the 12R-PbI2 (0001) surface (R-3m, no. 166) was studied in band alignment in G0W0 (on r²SCAN's bands), where its G₀W₀ ionization energy (IE) of the lowest-energy facet equals 7.34 eV and its G0W0 electron affinity equals 3.81 eV.
The (100) surface of CdSb2O4 (C2/m) was studied in band alignment in G0W0 (on r²SCAN's bands), where its G₀W₀ ionization energy (IE) of the lowest-energy facet equals 6.12 eV and its G0W0 electron affinity equals 2.09 eV.
the 2H-SiC (10-10) surface (P6_3mc, no. 186) was studied in G0W0 from r²SCAN, with the vacuum from r²SCAN, where its G₀W₀ ionization energy (IE) of the lowest-energy facet equals 6.65 eV and its G0W0 electron affinity equals 3.14 eV. Measurements on SiC (4H, P63mc) find an electron affinity of 3.2 eV. Measurements on SiC (cubic, F-43m) find an ionisation energy of 7 eV (photoemission threshold).